Calculated properties

An In atom (with a share of the trapped electrons; neighbours O at 2.12, 2.19, 2.27, 2.34 and 2.37 Å; nearest metal Ga at 2.76 Å; 2.04 Å from the defect) at an O vacancy (charge 0; the missing O was bonded to 2 In and 1 Ga; nearest metals Ga at 1.1 Å, In at 2.0 Å, In at 3.0 Å, Zn at 3.2 Å and In at 3.6 Å) in amorphous InGaZnO4 generated with a cooling rate of 270 K/ps was studied in LAK ΔSCF on r2SCAN geometries (remark: not checked against measurements; a learned potential made the glass; includes a lasting rearrangement of the glass), where its In 3d binding energy relative to the average for indium in the defect-free film equals -0.22 eV.